Computed values

orthorhombic CdFeO$_{3}$(010) in Pnma, no. 62 / r2SCAN / E$_{surf}$: 1.07 J/m^2
tetragonal La$_{2}$MoO$_{6}$(112) in I4$_{1}$/acd, no. 142 / r2SCAN / E$_{surf}$: 0.70 J/m^2